Ca3Sn2PbTe6 (C2/m), (001)-plane biaxial strain: -0.5% by PET-OMAD-S (machine-learned potential) → E_strained − E_unstrained 0.409 meV atom⁻¹, avg. in-plane stress (+ = tension) -0.418 GPa
ScAlO3 (R3c) by r2SCAN meta-GGA → ΔE_f -3.54 eV atom⁻¹